Calculations on the gas-phase reaction IrCl4 → IrCl3 + Cl with a collision-limit estimate on CCSD(T)//PBE0-D3(BJ) (remark: not checked against measurements; a ground state's spin is unsure; a large T1 diagnostic; the program warned about an electronic state) yield a log10 of the upper limit to the high-pressure-limit rate constant (s⁻¹) at 200 °C of -6.3, a log10 of the upper limit to the high-pressure-limit rate constant (s⁻¹) at 300 °C of -2.3 and a log10 of the upper limit to the high-pressure-limit rate constant (s⁻¹) at 400 °C of 0.6. Calculations on the gas-phase reaction Hf(NCO)(OMe)3 → Hf(OMe)3 + NCO with a collision-limit estimate on ωB97M(2)//PBE0-D3(BJ) (remark: not checked against measurements) yield a log10 of the upper limit to the high-pressure-limit rate constant (s⁻¹) at 200 °C of -38.9, a log10 of the upper limit to the high-pressure-limit rate constant (s⁻¹) at 300 °C of -28.7 and a log10 of the upper limit to the high-pressure-limit rate constant (s⁻¹) at 400 °C of -21.5. Calculations on the gas-phase reaction Ir(Me-amd)(CO)2 → Ir(CO)2 + Me-amd (Me-amd: N,N'-dimethylacetamidinato) with a collision-limit estimate on CCSD(T)//PBE0-D3(BJ) (remark: not checked against measurements; spin-orbit coupling is treated only roughly; the program warned about an electronic state) yield a log10 of the upper limit to the high-pressure-limit rate constant (s⁻¹) at 200 °C of -27.6, a log10 of the upper limit to the high-pressure-limit rate constant (s⁻¹) at 300 °C of -19.4 and a log10 of the upper limit to the high-pressure-limit rate constant (s⁻¹) at 400 °C of -13.6. Calculations on the gas-phase reaction Zr(NH2)(OMe)3 → Zr(NH2)(OMe)2 + OMe with a collision-limit estimate on CCSD(T)//PBE0-D3(BJ) (remark: not checked against measurements) yield a log10 of the upper limit to the high-pressure-limit rate constant (s⁻¹) at 200 °C of -33.5, a log10 of the upper limit to the high-pressure-limit rate constant (s⁻¹) at 300 °C of -24.4 and a log10 of the upper limit to the high-pressure-limit rate constant (s⁻¹) at 400 °C of -17.9. With a collision-limit estimate on ωB97M(2)//PBE0-D3(BJ), we obtain for the gas-phase reaction Ir(C5Me5)(cod) → Ir(cod) + C5Me5 (cod: 1,5-cyclooctadiene) (remark: not checked against measurements; far from the other functionals) a log10 of the upper limit to the high-pressure-limit rate constant (s⁻¹) at 200 °C of -37.0, a log10 of the upper limit to the high-pressure-limit rate constant (s⁻¹) at 300 °C of -26.9 and a log10 of the upper limit to the high-pressure-limit rate constant (s⁻¹) at 400 °C of -19.9. With a collision-limit estimate on PBE0-D3(BJ), we obtain for the gas-phase reaction Sr(C5Me5)2 → Sr(C5Me5) + C5Me5 (remark: not checked against measurements) a log10 of the upper limit to the high-pressure-limit rate constant (s⁻¹) at 200 °C of -15.6, a log10 of the upper limit to the high-pressure-limit rate constant (s⁻¹) at 300 °C of -9.5 and a log10 of the upper limit to the high-pressure-limit rate constant (s⁻¹) at 400 °C of -5.3. With a collision-limit estimate on ωB97M-V//PBE0-D3(BJ), we obtain for the gas-phase reaction Hf(NMe2)(OMe)3 → Hf(OMe)3 + NMe2 (remark: not checked against measurements) a log10 of the upper limit to the high-pressure-limit rate constant (s⁻¹) at 200 °C of -21.8, a log10 of the upper limit to the high-pressure-limit rate constant (s⁻¹) at 300 °C of -14.6 and a log10 of the upper limit to the high-pressure-limit rate constant (s⁻¹) at 400 °C of -9.5. Calculations on the gas-phase reaction ReMe(CO)5 → Re(CO)5 + Me with a collision-limit estimate on r²SCAN-D4//PBE0-D3(BJ) (remark: not checked against measurements) yield a log10 of the upper limit to the high-pressure-limit rate constant (s⁻¹) at 200 °C of -5.0, a log10 of the upper limit to the high-pressure-limit rate constant (s⁻¹) at 300 °C of -1.0 and a log10 of the upper limit to the high-pressure-limit rate constant (s⁻¹) at 400 °C of 1.8. With a collision-limit estimate on PBE0-D3(BJ), we obtain for the gas-phase reaction GaH2Me → GaHMe + H (remark: not checked against measurements) a log10 of the upper limit to the high-pressure-limit rate constant (s⁻¹) at 200 °C of -18.9, a log10 of the upper limit to the high-pressure-limit rate constant (s⁻¹) at 300 °C of -12.7 and a log10 of the upper limit to the high-pressure-limit rate constant (s⁻¹) at 400 °C of -8.3. With a collision-limit estimate on CCSD(T)//PBE0-D3(BJ), we obtain for the gas-phase reaction SiH3Ph → SiH3 + Ph (remark: not checked against measurements) a log10 of the upper limit to the high-pressure-limit rate constant (s⁻¹) at 200 °C of -26.3, a log10 of the upper limit to the high-pressure-limit rate constant (s⁻¹) at 300 °C of -18.6 and a log10 of the upper limit to the high-pressure-limit rate constant (s⁻¹) at 400 °C of -13.1. Calculations on the gas-phase reaction Ti(nPr)(OMe)3 → Ti(OMe)3 + nPr with a collision-limit estimate on ωB97M-V//PBE0-D3(BJ) (remark: not checked against measurements) yield a log10 of the upper limit to the high-pressure-limit rate constant (s⁻¹) at 200 °C of -3.3, a log10 of the upper limit to the high-pressure-limit rate constant (s⁻¹) at 300 °C of 0.9 and a log10 of the upper limit to the high-pressure-limit rate constant (s⁻¹) at 400 °C of 3.8. With a collision-limit estimate on r²SCAN-D4//PBE0-D3(BJ), we obtain for the gas-phase reaction Mo(CO)5(CNMe) → Mo(CO)5 + CNMe (CNMe: methyl isocyanide) (remark: not checked against measurements) a log10 of the upper limit to the high-pressure-limit rate constant (s⁻¹) at 200 °C of -2.6, a log10 of the upper limit to the high-pressure-limit rate constant (s⁻¹) at 300 °C of 1.0 and a log10 of the upper limit to the high-pressure-limit rate constant (s⁻¹) at 400 °C of 3.5. Calculations on the gas-phase reaction [IrCl(PF3)2]2 → 2 IrCl(PF3)2 with a collision-limit estimate on r²SCAN-D4//PBE0-D3(BJ) (remark: not checked against measurements) yield a log10 of the upper limit to the high-pressure-limit rate constant (s⁻¹) at 200 °C of -2.9, a log10 of the upper limit to the high-pressure-limit rate constant (s⁻¹) at 300 °C of 1.0 and a log10 of the upper limit to the high-pressure-limit rate constant (s⁻¹) at 400 °C of 3.8. With a collision-limit estimate on ωB97M(2)//PBE0-D3(BJ), we obtain for the gas-phase reaction TiMe(NMe2)3 → TiMe(NMe2)2 + NMe2 (remark: not checked against measurements) a log10 of the upper limit to the high-pressure-limit rate constant (s⁻¹) at 400 °C of -6.9. With a collision-limit estimate on CCSD(T)//PBE0-D3(BJ), we obtain for the gas-phase reaction B(SiCl3)Cl2 → BCl2 + SiCl3 (remark: not checked against measurements) a log10 of the upper limit to the high-pressure-limit rate constant (s⁻¹) at 200 °C of -21.1, a log10 of the upper limit to the high-pressure-limit rate constant (s⁻¹) at 300 °C of -14.0 and a log10 of the upper limit to the high-pressure-limit rate constant (s⁻¹) at 400 °C of -9.1. With a collision-limit estimate on PBE0-D3(BJ), we obtain for the gas-phase reaction [La(NHMe)3]2 → 2 La(NHMe)3 (remark: not checked against measurements) a log10 of the upper limit to the high-pressure-limit rate constant (s⁻¹) at 300 °C of 0.4. With a collision-limit estimate on r²SCAN-D4//PBE0-D3(BJ), we obtain for the gas-phase reaction Ga(Me-amd)3 → Ga(Me-amd)2 + Me-amd (Me-amd: N,N'-dimethylacetamidinato) (remark: not checked against measurements) a log10 of the upper limit to the high-pressure-limit rate constant (s⁻¹) at 200 °C of -15.9, a log10 of the upper limit to the high-pressure-limit rate constant (s⁻¹) at 300 °C of -9.4 and a log10 of the upper limit to the high-pressure-limit rate constant (s⁻¹) at 400 °C of -4.9. With a collision-limit estimate on CCSD(T)//PBE0-D3(BJ), we obtain for the gas-phase reaction SnMe3(O2CH) → SnMe3 + O2CH (remark: not checked against measurements; a large T1 diagnostic; the program warned about an electronic state) a log10 of the upper limit to the high-pressure-limit rate constant (s⁻¹) at 200 °C of -27.7, a log10 of the upper limit to the high-pressure-limit rate constant (s⁻¹) at 300 °C of -19.5 and a log10 of the upper limit to the high-pressure-limit rate constant (s⁻¹) at 400 °C of -13.8. With a collision-limit estimate on ωB97M-V//PBE0-D3(BJ), we obtain for the gas-phase reaction InMeF2 → InMeF + F (remark: not checked against measurements) a log10 of the upper limit to the high-pressure-limit rate constant (s⁻¹) at 200 °C of -34.3, a log10 of the upper limit to the high-pressure-limit rate constant (s⁻¹) at 300 °C of -25.3 and a log10 of the upper limit to the high-pressure-limit rate constant (s⁻¹) at 400 °C of -18.9. With a collision-limit estimate on CCSD(T)//PBE0-D3(BJ), we obtain for the gas-phase reaction WOF4(PH3) → WOF4 + PH3 (remark: not checked against measurements; at the collision or kT/h limit) a log10 of the upper limit to the high-pressure-limit rate constant (s⁻¹) at 400 °C of 13.1. Calculations on the gas-phase reaction ReCp(CO)2(PF3) → ReCp(CO)2 + PF3 with a collision-limit estimate on ωB97M-V//PBE0-D3(BJ) (remark: not checked against measurements) yield a log10 of the upper limit to the high-pressure-limit rate constant (s⁻¹) at 400 °C of -2.5. With a collision-limit estimate on ωB97M-V//PBE0-D3(BJ), we obtain for the gas-phase reaction Ag(hfac)(PH3) → Ag(hfac) + PH3 (hfac: hexafluoroacetylacetonato) (remark: not checked against measurements) a log10 of the upper limit to the high-pressure-limit rate constant (s⁻¹) at 200 °C of 4.8, a log10 of the upper limit to the high-pressure-limit rate constant (s⁻¹) at 300 °C of 7.0 and a log10 of the upper limit to the high-pressure-limit rate constant (s⁻¹) at 400 °C of 8.5. With a collision-limit estimate on r²SCAN-D4//PBE0-D3(BJ), we obtain for the gas-phase reaction NiCl2(NCMe) → NiCl2 + MeCN (NCMe: acetonitrile) (remark: not checked against measurements) a log10 of the upper limit to the high-pressure-limit rate constant (s⁻¹) at 200 °C of 5.8, a log10 of the upper limit to the high-pressure-limit rate constant (s⁻¹) at 300 °C of 7.5 and a log10 of the upper limit to the high-pressure-limit rate constant (s⁻¹) at 400 °C of 8.8. Calculations on the gas-phase reaction W(PF3)3 → W(PF3)2 + PF3 with a collision-limit estimate on CCSD(T)//PBE0-D3(BJ) (remark: not checked against measurements) yield a log10 of the upper limit to the high-pressure-limit rate constant (s⁻¹) at 200 °C of -10.8, a log10 of the upper limit to the high-pressure-limit rate constant (s⁻¹) at 300 °C of -5.3 and a log10 of the upper limit to the high-pressure-limit rate constant (s⁻¹) at 400 °C of -1.4. Calculations on the gas-phase reaction HfH(OMe)3 → Hf(OMe)3 + H with a collision-limit estimate on ωB97M(2)//PBE0-D3(BJ) (remark: not checked against measurements) yield a log10 of the upper limit to the high-pressure-limit rate constant (s⁻¹) at 200 °C of -19.4, a log10 of the upper limit to the high-pressure-limit rate constant (s⁻¹) at 300 °C of -13.0 and a log10 of the upper limit to the high-pressure-limit rate constant (s⁻¹) at 400 °C of -8.5. With a collision-limit estimate on PBE0-D3(BJ), we obtain for the gas-phase reaction LaCp2Br → LaCp2 + Br (remark: not checked against measurements) a log10 of the upper limit to the high-pressure-limit rate constant (s⁻¹) at 200 °C of -33.7, a log10 of the upper limit to the high-pressure-limit rate constant (s⁻¹) at 300 °C of -24.9 and a log10 of the upper limit to the high-pressure-limit rate constant (s⁻¹) at 400 °C of -18.6. With a collision-limit estimate on CCSD(T)//PBE0-D3(BJ), we obtain for the gas-phase reaction AlH3(thf) → AlH3 + THF (thf: tetrahydrofuran) (remark: not checked against measurements) a log10 of the upper limit to the high-pressure-limit rate constant (s⁻¹) at 200 °C of 5.1, a log10 of the upper limit to the high-pressure-limit rate constant (s⁻¹) at 300 °C of 7.2 and a log10 of the upper limit to the high-pressure-limit rate constant (s⁻¹) at 400 °C of 8.6. Calculations on the gas-phase reaction Sc(SiH3)Cl2 → ScCl2 + SiH3 with a collision-limit estimate on PBE0-D3(BJ) (remark: not checked against measurements) yield a log10 of the upper limit to the high-pressure-limit rate constant (s⁻¹) at 400 °C of 0.0. Calculations on the gas-phase reaction YCl3(thf) → YCl3 + THF (thf: tetrahydrofuran) with a collision-limit estimate on ωB97M-V//PBE0-D3(BJ) (remark: not checked against measurements) yield a log10 of the upper limit to the high-pressure-limit rate constant (s⁻¹) at 200 °C of 1.1. With a collision-limit estimate on CCSD(T)//PBE0-D3(BJ), we obtain for the gas-phase reaction Ca(Me-amd)2 → Ca(Me-amd) + Me-amd (Me-amd: N,N'-dimethylacetamidinato) (remark: not checked against measurements; the program warned about an electronic state) a log10 of the upper limit to the high-pressure-limit rate constant (s⁻¹) at 200 °C of -26.5, a log10 of the upper limit to the high-pressure-limit rate constant (s⁻¹) at 300 °C of -18.3 and a log10 of the upper limit to the high-pressure-limit rate constant (s⁻¹) at 400 °C of -12.5. Calculations on the gas-phase reaction [IrCl(CO)2]2 → 2 IrCl(CO)2 with a collision-limit estimate on ωB97M(2)//PBE0-D3(BJ) (remark: not checked against measurements) yield a log10 of the upper limit to the high-pressure-limit rate constant (s⁻¹) at 200 °C of -9.3, a log10 of the upper limit to the high-pressure-limit rate constant (s⁻¹) at 300 °C of -4.2 and a log10 of the upper limit to the high-pressure-limit rate constant (s⁻¹) at 400 °C of -0.7. Calculations on the gas-phase reaction Sn(SiMe3)Cl3 → SnCl3 + SiMe3 with a collision-limit estimate on r²SCAN-D4//PBE0-D3(BJ) (remark: not checked against measurements) yield a log10 of the upper limit to the high-pressure-limit rate constant (s⁻¹) at 400 °C of -2.3.